Compound	System	Method	Remark	Formation energy E_f with respect to solid ruthenium and gaseous CH4 and H2 [eV]
Ru(cyclo[CH2CHCHCHCHCH])(PhEt) adsorbed on Ru(10-15)	PhEt: ethylbenzene	optB88-vdW//rev-vdW-DF2	the same calculation in rev-vdW-DF2 missed its lab check; some starts fell apart, so it may be short-lived	9.71